Computed values

Calculations on gaseous ScCl3(NMe3)⁻ (doublet, anion of: trichloro(trimethylamine)scandium) with ωB97X-D3(BJ) yield a widest angle at scandium between Sc–Cl and Sc–N bonds of 122 degrees.